CuGa<sub>2</sub>Te<sub>4</sub> in P-42m, tetragonal; r2SCAN+rVV10; mean interband ε2 from 800 to 2500 nm 3.8
ZnTiO3 in Cmc21; DFT (r2SCAN); field gradient Vzz (Zn) 5.73 ×10²¹ V/m²; field gradient's asymmetry (Zn) 0.93; quadrupole coupling size (Zn) 16.9 MHz; highest NQR line (Zn) 4.52 MHz; field gradient Vzz (Ti) 2.03 ×10²¹ V/m²; field gradient's asymmetry (Ti) 0.61